First-principles data

cyclo[CH2CH2CH2CHCHCH]* on Ru(0001) by r2SCAN+rVV10//rev-vdW-DF2 (remark: the same calculation in rev-vdW-DF2 missed its lab check) → formation energy referenced to gas-phase CH4 and H2 4.12 eV
low-density amorphous InGaZnO4 (4.75 g/cm³) with one O atom replaced by N, where the host O had bonds of 1.84 Å to Ga and 2.04 and 2.11 Å to In, Fermi level at the bottom of the conduction band, with respect to 1/2 N2 and 1/2 O2 by HISS (remark: a learned potential made the glass; not checked against measurements, and a related check on crystals missed; one site in one model) → formation energy at charge +1 6.97 eV, formation energy at charge -1 3.84 eV
cyclo[C(CC)CHCH(O)CHCHCH] adsorbed on Mo(111) by RPBE//rev-vdW-DF2 (remark: the same calculation in rev-vdW-DF2 missed its lab check) → formation energy w.r.t. CH4(g) + H2O(g) + H2(g) 9.63 eV